Rh₂SrAs₂(0 0 1) slab [#139] by r2SCAN => work function φ 1.60 eV
WCo6Ga [Fm-3m], (110) surface by r2SCAN => work function φ 4.59 eV
Pt2CuAl [P4/mmm], (101) surface by r2SCAN => work function φ 4.84 eV
Ga₂Ta₂C(101̄2) slab [#194] by r2SCAN => work function φ 4.04 eV